| formula | system | theory | remark | reverse-rate isotope ratio, H over D, at T = 125 °C | reverse-rate isotope ratio, H over D, at T = 400 °C |
|---|---|---|---|---|---|
| an As dangling bond (backed by one As, one Ga and one In) near the interface of Al2O3 on As-terminated In0.5Ga0.5As(001) | 1.4 Å into the In0.5Ga0.5As from interface 2, the lower As-terminated (001) face of In0.5Ga0.5As against Al2O3, total charge 0, reaction: As-H + H′2 → As-H′ + HH′ | r2SCAN + harmonic transition-state theory | one path at one site in one model; an end point may not be fully relaxed; more than one step, with one saddle converged; only H's modes are counted; no tunnelling; not checked against measurements | 2.5 | 1.8 |
| O3≡Ge• dangling bond near the GeO2/Ge(001) interface | 3.7 Å into the amorphous GeO2 from interface 2, total charge 0, reaction: Ge-H + NH3 → Ge-NH2 + H2 | r2SCAN + harmonic transition-state theory | one path at one site in one model; the bonds that change differ from those named; more than one step, with one saddle converged; the products have a lower arrangement; only H's modes are counted, with one too many at the saddle; no tunnelling; not checked against measurements | 0.8 | 1.1 |
| O-vacancy defect near the interface between HfO2 and GaN(0001) | 0.8 Å into the amorphous HfO2 from interface 1, the Ga face, (0001), of GaN against HfO2, total charge +1, reaction: H in the O vacancy → the vacancy + H on a nearby anion | r2SCAN + harmonic transition-state theory | one path at one site in one model; the products have a lower arrangement; only H's modes are counted; no tunnelling; not checked against measurements | 4.2 | 2.5 |